When Zn$_{3}$SiGe$_{2}$P$_{6}$ in C2 is calculated with PBEsol+D3(BJ), the hole mass (harmonic mean over directions) is 0.186 m_e.